First-principles data

[HSE] hexagonal GdPdSn [P-62m]: calculated VBM–CBM gap = 0.00 eV
[HSE] CsKNa2Cd4P4 [I4mm], on the lattice of CsKNa2Mg4P4: calculated VBM–CBM gap = 0.85 eV
[r²SCAN] tetragonal CuAgB2Se4 [I-4], biaxially strained by +1.5% in the (001) plane, cell otherwise fixed: calculated VBM–CBM gap = 1.88 eV
[evGW@r2SCAN] monoclinic Li2ZnGeS4 [C2]: calculated VBM–CBM gap = 5.06 eV [observed: Li2ZnGeS4 (β, monoclinic, Pc): band gap = 3.49 eV]
[HSE] monoclinic ordered Hf0.5Ti0.5MoN [Pm]: calculated VBM–CBM gap = 0.00 eV
[r²SCAN] rhombohedral CaCoNi2Ga4 [R-3m], -1.5% equibiaxial strain in (10-10): calculated VBM–CBM gap = 0.00 eV
[HSE12s] trigonal Y2O [P-3m1]: calculated VBM–CBM gap = 0.00 eV
[SCAN+rVV10] CaLaAuGa [F-43m]: calculated VBM–CBM gap = 0.00 eV
[rSCAN] monoclinic Mg2CdPbSeTe3 [Pm]: calculated VBM–CBM gap = 1.46 eV
[PBEsol+DMFT] rock-salt NbC [Fm-3m], -1.6% biaxial strain in the (110) plane: calculated VBM–CBM gap = 0.00 eV [observed: unstrained NbC (NaCl type, Fm-3m): band gap = 0 eV (a metal, no gap)]
[HSE] monoclinic TaNbS5 [Pm]: calculated VBM–CBM gap = 0.00 eV
[B1WC] γ-selenious anhydride [Pmc21]: calculated VBM–CBM gap = 4.96 eV